Calculated properties

Task: estimate the r²SCAN+rVV10 result for O/CoSi₂(111) (Si-Co-Si trilayer termination) at 3.6 O nm⁻², from the clean surface (A = 1.10 nm² per surface cell) (remark: a rebuilt layer, which a real surface needn't reach; from a provisional projection).
Answer: bond-averaged O-Si ICOHP for added O atoms with Si coordination number 2 -8.02 eV and mean O-Si bond order (ICOBI) for added O bonded to 2 Si 0.73